Simulation summary

Within r2SCAN, orthorhombic Ti<sub>6</sub>CO<sub>2</sub>(001) surface (space group No. 58) (8.9 Å film) is found to have a surface energy σ of 2.06 J m-2.
Within LDA, a (100) slab of tetragonal AgTaO<sub>3</sub> (silver tantalate) (space group No. 127) (8.3 Å film) (remark: doubtful: it includes the strain energy of another functional's geometry) is found to have a surface energy σ of 1.37 J m-2.
Within LDA, tetragonal Ir<sub>2</sub>NiO<sub>6</sub>(001) surface (space group No. 136) (4.6 Å film) (remark: doubtful: it includes the strain energy of another functional's geometry) is found to have a surface energy σ of 3.40 J m-2.
The (001) surface of HfCo4Ge6 (space group I-42m) (12.8 Å film) was studied in r2SCAN, where its surface energy σ equals 1.29 J m-2.
Within PBEsol, the (10-10) surface of CaCdPb (space group P-62m) (20.0 Å film) is found to have a surface energy σ of 0.81 J m-2.
Within r²SCAN+SOC, tetragonal Ir<sub>3</sub>RhAl<sub>4</sub>(100) surface (space group No. 139) (6.3 Å film) (remark: doubtful: it includes the strain energy of another functional's geometry) is found to have a surface energy σ of 2.13 J m-2.
rhombohedral TiAu<sub>3</sub>Zn<sub>3</sub>(10-11) surface (space group No. 148) (11.0 Å film) was studied in LDA (remark: doubtful: it includes the strain energy of another functional's geometry), where its surface energy σ equals 1.25 J m-2.
Within PBEsol, tetragonal TiTa<sub>2</sub>Ge<sub>2</sub>(100) surface (space group No. 127) (6.7 Å film) is found to have a surface energy σ of 2.66 J m-2.
Within r2SCAN, rhombohedral NiAl<sub>6</sub>(10-11) surface (space group No. 148) (13.8 Å film) is found to have a surface energy σ of 1.09 J m-2.
The (110) surface of Zr2TiNi (space group P4mm) (6.5 Å film) was studied in LDA (remark: doubtful: it includes the strain energy of another functional's geometry), where its surface energy σ equals 1.90 J m-2.
The (010) surface of AgIn2Te3I (space group Cm) (11.1 Å film) was studied in AM05 (remark: doubtful: it includes the strain energy of another functional's geometry), where its surface energy σ equals 0.32 J m-2.
rhombohedral VMo<sub>6</sub>(10-11) surface (space group No. 166) (11.2 Å film) was studied in PBEsol, where its surface energy σ equals 3.45 J m-2.
Within PBEsol, orthorhombic TaIr(001) surface (space group No. 51) (9.6 Å film) is found to have a surface energy σ of 2.65 J m-2.
Within PBEsol, the (001) surface of TaVSi (space group Pnma) (7.8 Å film) is found to have a surface energy σ of 3.09 J m-2.
The (100) surface of Pt2CuAl (space group I4/mmm) (6.0 Å film) was studied in optB88-vdW (remark: doubtful: it includes the strain energy of another functional's geometry), where its surface energy σ equals 1.90 J m-2.
monoclinic Hg<sub>2</sub>ZnTe<sub>3</sub>(010) surface (space group No. 9) (6.8 Å film) was studied in HSE06, where its surface energy σ equals 0.21 J m-2.
Within PBEsol, tetragonal YNbSn(100) surface (space group No. 129) (8.3 Å film) is found to have a surface energy σ of 1.58 J m-2.
tetragonal Pd<sub>6</sub>ZnSi(100) surface (space group No. 139) (6.1 Å film) was studied in PBEsol, where its surface energy σ equals 1.60 J m-2.
orthorhombic HfNb<sub>2</sub>Sb(001) surface (space group No. 63) (5.3 Å film) was studied in r2SCAN, where its surface energy σ equals 1.89 J m-2.
Within vdW-DF, orthorhombic NbFeGe(001) surface (space group No. 62) (10.5 Å film) (remark: doubtful: it includes the strain energy of another functional's geometry) is found to have a surface energy σ of 1.70 J m-2.
Within PET-OMAD-S (machine-learned potential), β-Mn-type Mo<sub>3</sub>Al<sub>2</sub>C(001) surface (6.8 Å film) is found to have a surface energy σ of 2.62 J m-2.
Within PET-OMat-S (machine-learned potential), orthorhombic Pt<sub>4</sub>In(001) surface (space group No. 74) (6.9 Å film) is found to have a surface energy σ of 1.40 J m-2.
The (001) surface of IrBiTe (space group P213) (16.3 Å film) was studied in PET-MAD-S 1.6 (machine-learned potential), where its surface energy σ equals 0.98 J m-2.
Within r2SCAN, hexagonal Y<sub>2</sub>IrGa<sub>3</sub>(10-10) surface (space group No. 194) (4.7 Å film) is found to have a surface energy σ of 1.21 J m-2.